{"compound": "copper aluminum disulfide (CuAlS2)", "space_group": "P6_3/mmc, no. 194", "system": "-1.2% uniaxial strain along [11-20]", "method": "r2SCAN+D3(BJ)-ATM", "E_strained − E_unstrained [meV atom⁻¹]": 0.952, "σ_uniaxial (tensile > 0) [GPa]": -1.411}
{"compound": "AgScSe2", "space_group": "R3m, no. 160", "system": "-1.5% uniaxial strain along [0001]", "method": "LDA", "E_strained − E_unstrained [meV atom⁻¹]": 1.664, "σ_uniaxial (tensile > 0) [GPa]": -1.569}
{"compound": "tetragonal Ge3Ru2", "system": "-1.5% biaxial strain in the (001) plane", "method": "PBEsol", "E_strained − E_unstrained [meV atom⁻¹]": 7.386, "mean in-plane normal stress in the tension-positive convention [GPa]": -5.322}
{"compound": "AsGa3P2", "space_group": "P3m1, no. 156", "system": "-1.5% biaxial strain in the (0001) plane", "method": "r2SCAN", "E_strained − E_unstrained [meV atom⁻¹]": 6.157, "mean in-plane normal stress in the tension-positive convention [GPa]": -3.084}
{"compound": "Ga2InP3", "space_group": "I-4m2, no. 119", "system": "+1.2% biaxial strain in the (001) plane", "method": "GFN1-xTB (tight binding)", "E_strained − E_unstrained [meV atom⁻¹]": 2.045, "mean in-plane normal stress in the tension-positive convention [GPa]": 1.150}
{"compound": "AlCdGaSe3Te", "space_group": "P1, no. 1", "system": "+1.5% biaxial strain in the (100) plane", "method": "r2SCAN", "E_strained − E_unstrained [meV atom⁻¹]": 2.663, "mean in-plane normal stress in the tension-positive convention [GPa]": 1.006}
{"compound": "TaP", "space_group": "I41md", "system": "+1.6% biaxial strain in the (001) plane, other dimensions held", "method": "vdW-DF2", "E_strained − E_unstrained [meV atom⁻¹]": 11.11, "mean in-plane normal stress in the tension-positive convention [GPa]": 6.276}
{"compound": "PSc4Se3", "space_group": "Pm-3m, no. 221", "system": "+2% biaxial strain in the (111) plane", "method": "TM", "E_strained − E_unstrained [meV atom⁻¹]": 6.141, "mean in-plane normal stress in the tension-positive convention [GPa]": 2.660}
{"compound": "CsIF6", "space_group": "R-3", "system": "+1% biaxial strain in the (10-10) plane", "method": "vdW-DF3-opt2", "E_strained − E_unstrained [meV atom⁻¹]": 0.186, "mean in-plane normal stress in the tension-positive convention [GPa]": 0.345}
{"compound": "CoLaO6Po", "space_group": "P312, no. 149", "system": "+3% biaxial strain in the (0001) plane", "method": "PBEsol", "E_strained − E_unstrained [meV atom⁻¹]": 17.62, "mean in-plane normal stress in the tension-positive convention [GPa]": 6.867}
{"compound": "Bi2O4Sr", "space_group": "C2/m, no. 12", "system": "-2% uniaxial strain along [001]", "method": "r2SCAN+D3(BJ)", "E_strained − E_unstrained [meV atom⁻¹]": 0.568, "σ_uniaxial (tensile > 0) [GPa]": -0.549}
{"compound": "GaO3Si", "space_group": "P-31m, no. 162", "system": "+0.75% shear strain between [0001] and [11-20]", "method": "r2SCAN+D4", "E_strained − E_unstrained [meV atom⁻¹]": 0.086, "shearing stress [GPa]": 0.324}